First-principles data

According to vdW-DF-cx, AsMgP (space group #21) has a V/N of 23 Å³/atom.

At the r²SCAN+SOC level, Ge2RuZr2 (space group #127) shows a V/N of 17 Å³/atom.